formula  system  functional  remark  harmonic wavenumber of the guest with the glass held still (highest mode) [cm-1]  harmonic wavenumber of the guest with the glass held still (2nd highest mode) [cm-1]  harmonic wavenumber of the guest with the glass held still (3rd highest mode) [cm-1]  harmonic wavenumber of the guest with the glass held still (4th highest mode) [cm-1]  harmonic wavenumber of the guest with the glass held still (5th highest mode) [cm-1]
densified a-SiO₂  one NO molecule, at one cell's bottleneck, in a ring of 8 Si and 8 O atoms, centred 1.93 Å from the nearest atom of the undisturbed glass, closest contact O to O 2.39 Å, at the transition state  r²SCAN+rVV10  the glass is a bond-switching model; the search can miss sites where the gas takes an electron or reacts  1970  350  270  230  160